Calculated properties

With GFN1-xTB (tight binding), we obtain for Ge3Si11 (Imm2) (uniaxial strain ∥ [100]: +3%, transverse dimensions constant) a calculated min. direct gap of 0.295 eV.
Calculations on Pd3Ni5 (Pm) (-2.4% biaxial strain in the (001) plane) with SevenNet-0 (machine-learned potential) yield an E_strain of 8.641 meV atom⁻¹ and a ⟨σ∥⟩ (tension positive) of -4.772 GPa.